1. Rh₂CuAl₅ [Pm]: HSE06 hybrid DFT (remark: doubtful: it includes the strain energy of another functional's geometry) formation energy -0.68 eV/atom
2. SnGe₅Si₂ [Cmm2], (001)-plane biaxial strain: +3%: PET-OMat-S (machine-learned potential) atomic volume 25.2 Å³/atom
3. YRh₃P [I4mm]: HSE06 hybrid DFT (remark: without LO-TO splitting) highest-frequency Γ mode without LO–TO splitting 475 1/cm
4. KLiGeCl6 [F-43m]: HSE06 hybrid DFT calculated band-gap energy 3.31 eV